DFT results

formula & case & theory & result \\
\hline
MnSeTe & atomically thin sheet & mTASK & density of states within about 0.2 eV of the Fermi level 0.329 states/eV per atom; spin polarisation near the Fermi level 67.85 %; largest spin moment on one atom 3.926 μB \\
PbSnSe$_{2}$ & atomically thin sheet, bilayer, 180° twist, Pb on top of Sn & r2SCAN & density of states within about 0.2 eV of the Fermi level 0.293 states/eV per atom \\